Compound & Symmetry & Case & Functional & Remark & Result \\
\hline
Sc4Ir7Si6 & Im-3m & r2SCAN structure & HSE06 + Boltzmann transport with a constant mean free path & the same calculation in r2SCAN missed its lab check; the mean Hall coefficient's sign depends on the scattering that is assumed & initial slope dρ_H/dB of the ordinary Hall resistivity at 295 K (negative if electron-like) -0.902 ×10⁻¹⁰ m³/C \\
Ru(0001) (clean) vs. a-SiO$_{2}$ (4.1 OH nm⁻²) & - & initial uptake of tricarbonyl(trimethylenemethane)ruthenium after the inhibitor thiophene (100 Pa; a layer with a one-molecule gap in each cell wherever it stays), precursor at 10 Pa & transition-state theory on optB88-vdW//r2SCAN+rVV10 (no better than guessing on published processes) & r2SCAN+rVV10 missed its lab check on sticking probabilities; first steps on ideal surfaces, not a film's selectivity; one patch of a glass that a learned potential made; the reference surface relaxed to a lower form; the slab has a lower form; this approach missed its lab check on selectivity; uptake on Ru(0001) is rough & lg of the substrate-to-substrate uptake rate ratio, Ru(0001) divided by SiO$_{2}$, T = 150 °C 3.7 \\
Sn_2 on α-cristobalite SiO$_{2}$(101) with 4.9 F/nm² & - & lowest form found, unreacted with the surface & rev-vdW-DF2 & the same calculation in r2SCAN+rVV10 missed its lab check; the program warned about an electronic state; the flat form isn't level & average energy per atom needed to remove all atoms of the cluster from the surface to vacuum as free atoms 1.45 eV \\
the second transition state in the aqueous cleavage of the Si-N bond of Si(NHSiH3)(NH2)2-NHSiH3 (a cluster model of silicon nitride) by water & - & 3 further explicit waters, in pure water, associative path; at this point: H transfer & ωB97M-V/SMD//B3LYP-D4 & - & Wiberg bond order between the central Si and the leaving N 0.50; partial charge on the central Si from IAO population analysis 1.73 e; leaving-nitrogen IAO charge -1.03 e \\
gas-phase reaction Al(CH3CH(CH3)O)(CH3)2 + SiH(OSiH3)3 → AlH(CH3CH(CH3)O)(CH3) + Si(CH3)(OSiH3)3 & - & second reactant: a molecular model of a hydride; surface modeled: silica & ωB97X-D3(BJ) & - & entropy change of the reaction at 298 K and 1 bar -21.0 J/(mol K); ZPE contribution to the enthalpy of reaction -1.4 kJ mol⁻¹ \\
substitutional Sb at the Ni site 4.2 Å below the Al/Ni-terminated NiAl(110) surface & - & - & rev-vdW-DF2 & - & vertical position of Sb above the clean surface's outermost atoms -3.98 Å; Sb displacement from the ideal lattice site 0.18 Å; shortest Sb–Al distance 2.66 Å; shortest Sb–Ni distance 2.73 Å; Sb Bader charge -1.19 e; largest atomic displacement in the host lattice 0.40 Å \\
amorphous InZnO_x (In/Zn = 2/1) & - & In atom (bonded to 5 O at 2.08 to 2.25 Å), defect-free, quenched sample 2 & LAK on r2SCAN geometries & such values missed their lab check, which had only other elements; a learned potential made the glass & ¹¹⁵In NQCC (C_Q) 191 MHz \\
orthorhombic PtSi & Pnma & free-standing 0.76 nm diameter [001] nanowire, 18 atoms per repeat, as Pt9Si9 & DFT (r2SCAN) & - & broken-bond fraction of the ideal bulk-truncated structure (bulk bonds ≤ 2.9 Å) 36 %; undercoordinated atom fraction (as cut, before relaxation) 89 % \\
isolated system of one neutral hydrogen atom and one neutral zirconium atom & - & lowest electronic state found, relative to the separate atoms & scalar-relativistic r2SCAN & not checked against measurements & potential energy of interaction with the atoms 0.25 Å apart 529.2 eV; potential energy of interaction with the atoms 0.3 Å apart 365.8 eV; potential energy of interaction with the atoms 0.35 Å apart 265.0 eV \\
ion-pair dissociation of gaseous OsCl into Os⁺ and Cl⁻ by electron impact & - & - & r2SCAN-D4//ωB97X-D3(BJ) & not checked against measurements; includes a large, rough spin-orbit shift & thermochemical reaction threshold ΔE(0 K) 8.62 eV \\
H$_{2}$O* → OH* + H* on Ru(0001) precovered with 11.8 O/nm² & - & 1.02 nm² cell & harmonic transition-state theory on RPBE//rev-vdW-DF2 & - & log10 of the site-normalized backward rate constant in s⁻¹ at unit coverages, 300 °C 9.9; decadic logarithm of the reactive sticking coefficient at 300 °C in the absence of blocking by the layer -10.5 \\
chd adsorbed on Si/Ti-terminated C54-TiSi2(131) (axes a < b < c) & - & chd: 1,3-cyclohexadiene & r2SCAN+rVV10//rev-vdW-DF2 & the same calculation in rev-vdW-DF2 missed its lab check & energy of adsorption (negative = exothermic) -1.94 eV; formation energy (reference species: CH$_{4}$(g), H$_{2}$(g)) 5.46 eV \\